compound & case & theory & remark & result \\
\hline
Pb substituting for Hf at the 180° domain wall on (010) in ferroelectric orthorhombic (Pca2_1) Hf0.5Zr0.5O2 & tetragonal distortion in antiphase across a Pbca-like boundary, polar layers not offset, cation planes alternating along the c axis, net charge 0, defect at nonpolar parent coordinates (0, 0, 0), 53 Å² of boundary per defect, boundary motion with O traversing the cation plane & r2SCAN+rVV10 & not checked against measurements & E_a for the wall step through the defect, easier direction 0.793 eV; ΔE‡ of the domain-wall step through the defect, harder direction 0.826 eV; highest overall energy barrier for domain-wall motion past the defect in the easier direction 0.812 eV; overall activation energy for the domain wall to cross the defect, harder direction 0.826 eV; domain-wall motion barrier without the defect, for the same wall area 0.743 eV \\
vacancy of O at the 180° domain wall on (11-20) in R3c LiNbO3 & Y wall, defect charged +2, at (0.25, 0.625, 0.875) of the rhombohedral cell of the unpolarized parent, 82 Å² of wall for each defect & HSE06 on r2SCAN+rVV10 geometries & not checked against measurements; uncorrected for its images' field, which can attract the wall & E_a for the wall step through the defect, easier direction 0.197 eV; ΔE‡ of the domain-wall step through the defect, harder direction 0.225 eV; highest overall energy barrier for domain-wall motion past the defect in the easier direction 0.291 eV; overall activation energy for the domain wall to cross the defect, harder direction 0.326 eV \\
Sc in place of Ga at the 180° domain wall on (10-10) in wurtzite GaN & the zigzag inversion boundary IDB*, charge 0, one defect per 99 Å² of wall, wall moving held flat & HSE06 on r2SCAN+rVV10 geometries & not checked against measurements & E_a for the wall step through the defect, easier direction 3.262 eV; ΔE‡ of the domain-wall step through the defect, harder direction 3.384 eV; highest overall energy barrier for domain-wall motion past the defect in the easier direction 3.537 eV; overall activation energy for the domain wall to cross the defect, harder direction 3.550 eV; domain-wall motion barrier without the defect, for the same wall area 3.425 eV \\
La in place of Hf at the 180° domain wall on (110) in polar orthorhombic (Pca21) Hf0.5Zr0.5O2 & with the tetragonal pattern reversed and the polar layers in register, cations ordered in planes that alternate along c, charge -1, defect at (0.5, 0.5, 0) of the non-polar parent's cell, one defect per 74 Å² of wall, wall moving with oxygen crossing the cation plane & r2SCAN+rVV10 & not checked against measurements; depends on the cell's width; uncorrected for its images' field, which can attract the wall & E_a for the wall step through the defect, easier direction 0.141 eV; ΔE‡ of the domain-wall step through the defect, harder direction 0.646 eV; highest overall energy barrier for domain-wall motion past the defect in the easier direction 0.615 eV; overall activation energy for the domain wall to cross the defect, harder direction 0.695 eV \\
Mg_Ti–V_O pair at a (100)-oriented 180° domain wall of tetragonal BaTiO3 & a and b fixed to the SrTiO3 lattice, charge state 0, defect pair at (0.5, 0.5, 0.5) and (0.5, 0.5, 0) in the nonpolar parent cell, wall area 65 Å² per pair, wall kept planar during motion & PBEsol on r2SCAN+rVV10 geometries & not checked against measurements; the defect partly reverses its neighbours & E_a for the wall step through the defect, easier direction 0.127 eV; ΔE‡ of the domain-wall step through the defect, harder direction 0.137 eV; highest overall energy barrier for domain-wall motion past the defect in the easier direction 0.340 eV; overall activation energy for the domain wall to cross the defect, harder direction 0.371 eV \\
Al substituting for Zr paired with an O vacancy at the 180° domain wall on (010) in polar orthorhombic (Pca2₁) ZrO2 & opposite sign of tetragonal distortion in the two domains, no polar-layer offset, local Pbca structure, defect of charge +1 at fractional coordinates (0, 0, 0) and (0.25, -0.25, 0.25) of the paraelectric parent, 3-coordinated oxygen site, wall area 54 Å² per defect, oxygen crosses the cation plane as the wall moves & r2SCAN+rVV10 & not checked against measurements; a lower path may be missing; uncorrected for its images' field, which can attract the wall & E_a for the wall step through the defect, easier direction 0.758 eV; ΔE‡ of the domain-wall step through the defect, harder direction 0.881 eV; highest overall energy barrier for domain-wall motion past the defect in the easier direction 0.923 eV; overall activation energy for the domain wall to cross the defect, harder direction 0.924 eV \\
180° domain wall on (11-20) in wurtzite-type AlN containing a N vacancy & armchair inversion domain boundary, defect charge state +3, one defect per 107 Å² of wall area, wall kept planar as it moves & LDA on r2SCAN+rVV10 geometries & not checked against measurements; uncorrected for its images' field, which can attract the wall & E_a for the wall step through the defect, easier direction 1.534 eV; ΔE‡ of the domain-wall step through the defect, harder direction 1.534 eV; highest overall energy barrier for domain-wall motion past the defect in the easier direction 2.324 eV; overall activation energy for the domain wall to cross the defect, harder direction 2.581 eV \\
Zr substituting for Hf at the 180° domain wall on (010) in ferroelectric orthorhombic (Pca2_1) HfO2 & locally Pbca wall with tetragonal-mode reversal but no polar-layer shift, moving with O going through the metal plane, one q = 0 defect per 53 Å² of wall, located at (0, 0, 0) in the non-polar parent cell & PBEsol on r2SCAN+rVV10 geometries & not checked against measurements & E_a for the wall step through the defect, easier direction 0.806 eV; ΔE‡ of the domain-wall step through the defect, harder direction 0.812 eV; highest overall energy barrier for domain-wall motion past the defect in the easier direction 0.812 eV; overall activation energy for the domain wall to cross the defect, harder direction 0.813 eV; domain-wall motion barrier without the defect, for the same wall area 0.806 eV \\
H substituting for O at the 180° domain wall on (010) in ferroelectric orthorhombic (Pca2_1) HfO2 & no sign change of the tetragonal X_2⁻ mode, polar layers in register, net charge +1, defect at fractional position (0.25, 0.75, 0.25) of the nonpolar parent, O site with CN = 3, wall area 53 Å² per defect, wall migration by the shift-inside path (O stays in its cation tetrahedron) & r2SCAN+rVV10 & not checked against measurements; uncorrected for its images' field, which can attract the wall & E_a for the wall step through the defect, easier direction 0.117 eV; ΔE‡ of the domain-wall step through the defect, harder direction 0.117 eV; highest overall energy barrier for domain-wall motion past the defect in the easier direction 0.308 eV; overall activation energy for the domain wall to cross the defect, harder direction 0.315 eV \\
a vacancy of Ba at the 180° domain wall on (100) in tetragonal BaTiO3 & with a and b clamped to SrTiO3, charge -2, defect at (0, 0, 0) of the non-polar parent's cell, one defect per 65 Å² of wall, wall moving held flat & HSE06 on r2SCAN+rVV10 geometries & not checked against measurements; uncorrected for its images' field, which can attract the wall; may not be converged with the cell's length & E_a for the wall step through the defect, easier direction 0.488 eV; ΔE‡ of the domain-wall step through the defect, harder direction 0.507 eV; highest overall energy barrier for domain-wall motion past the defect in the easier direction 0.507 eV; overall activation energy for the domain wall to cross the defect, harder direction 0.507 eV \\
wurtzite AlN with Ti replacing Al at the 180° domain wall on (10-10) & zigzag IDB*, defect charge +1 e, 1 defect/93 Å² of domain wall, wall constrained to stay flat while moving & r2SCAN on r2SCAN+rVV10 geometries & not checked against measurements; uncorrected for its images' field, which can attract the wall & E_a for the wall step through the defect, easier direction 2.826 eV; ΔE‡ of the domain-wall step through the defect, harder direction 2.860 eV; highest overall energy barrier for domain-wall motion past the defect in the easier direction 3.184 eV; overall activation energy for the domain wall to cross the defect, harder direction 3.226 eV \\
W substituting for Hf at the 180° domain wall on (100) in ferroelectric orthorhombic (Pca2_1) Hf0.5Zr0.5O2 & with the tetragonal pattern reversed and the polar layers in register, cations ordered in planes that alternate along c, charge +2, defect at (0, 0, 0) of the non-polar parent's cell, one defect per 51 Å² of wall, wall moving with oxygen crossing the cation plane & HSE06 on r2SCAN+rVV10 geometries & not checked against measurements; uncorrected for its images' field, which can attract the wall & E_a for the wall step through the defect, easier direction 0.222 eV; ΔE‡ of the domain-wall step through the defect, harder direction 0.308 eV; highest overall energy barrier for domain-wall motion past the defect in the easier direction 0.286 eV; overall activation energy for the domain wall to cross the defect, harder direction 0.308 eV \\
Si substituting for Hf at the 180° domain wall on (010) in ferroelectric orthorhombic (Pca2_1) HfO2 & with the tetragonal pattern reversed and the polar layers in register, which is locally Pbca, at +1% biaxial strain across the polar axis, charge 0, defect at (0, 0, 0) of the non-polar parent's cell, one defect per 53 Å² of wall, wall moving with oxygen crossing the cation plane & r2SCAN+rVV10 & not checked against measurements; a lower path may be missing & E_a for the wall step through the defect, easier direction 0.755 eV; ΔE‡ of the domain-wall step through the defect, harder direction 1.133 eV; highest overall energy barrier for domain-wall motion past the defect in the easier direction 1.472 eV; overall activation energy for the domain wall to cross the defect, harder direction 1.472 eV \\
a proton bound to O at the 180° domain wall on (100) in polar orthorhombic (Pca21) ZrO2 & with the tetragonal pattern reversed and the polar layers in register, charge +1, defect at (0.25, 0.75, 0.25) of the non-polar parent's cell, 3-fold O site, one defect per 51 Å² of wall, wall moving with oxygen crossing the cation plane & LDA on r2SCAN+rVV10 geometries & not checked against measurements; uncorrected for its images' field, which can attract the wall & E_a for the wall step through the defect, easier direction 0.000 eV; ΔE‡ of the domain-wall step through the defect, harder direction 0.179 eV; highest overall energy barrier for domain-wall motion past the defect in the easier direction 0.421 eV; overall activation energy for the domain wall to cross the defect, harder direction 0.436 eV \\
In substituting for Hf at the 180° domain wall on (010) in ferroelectric orthorhombic (Pca2_1) Hf0.5Zr0.5O2 & tetragonal distortion in antiphase across a Pbca-like boundary, polar layers not offset, cation planes alternating along the c axis, net charge -1, defect at nonpolar parent coordinates (0, 0, 0), 53 Å² of boundary per defect, boundary motion with O traversing the cation plane & PBEsol on r2SCAN+rVV10 geometries & not checked against measurements; uncorrected for its images' field, which can attract the wall & E_a for the wall step through the defect, easier direction 0.836 eV; ΔE‡ of the domain-wall step through the defect, harder direction 0.866 eV; highest overall energy barrier for domain-wall motion past the defect in the easier direction 0.841 eV; overall activation energy for the domain wall to cross the defect, harder direction 0.866 eV \\
co-substituted Sc_Al–O_N pair at the 180° (10-10) DW in wurtzite-phase AlN & IDB* zigzag wall, q = +1, defect sites (0.333, 0.667, 0) and (0.667, 0.333, 0) in the paraelectric reference cell, 93 Å² of wall per defect, wall kept planar as it moves & r2SCAN on r2SCAN+rVV10 geometries & not checked against measurements; uncorrected for its images' field, which can attract the wall & E_a for the wall step through the defect, easier direction 2.495 eV; ΔE‡ of the domain-wall step through the defect, harder direction 2.514 eV; highest overall energy barrier for domain-wall motion past the defect in the easier direction 3.226 eV; overall activation energy for the domain wall to cross the defect, harder direction 3.283 eV \\